Computed values

## amorphous InGaZnO4 of low density (5.24 g/cm³), Ga atom (neighbours O at 1.82, 1.88 and 1.89 Å; H at 1.63 Å; nearest metal Zn at 3.16 Å; 1.63 Å from the defect) at an O vacancy holding one H (charge +1; as H on metal; the missing O was bonded to 2 Ga and 1 Zn; nearest metals Ga at 1.7 Å, Zn at 1.8 Å, Ga at 2.8 Å, Zn at 3.4 Å and Ga at 3.7 Å)
LAK ΔSCF on r2SCAN geometries results
remark: not checked against measurements; a learned potential made the glass; the structure isn't a minimum in HSE06; includes a lasting rearrangement of the glass; without the cell's charged background, about 0.2 eV higher per unit of positive charge
core-level Ga 2p binding-energy shift (relative to its element's mean in the defect-free film): 0.18 eV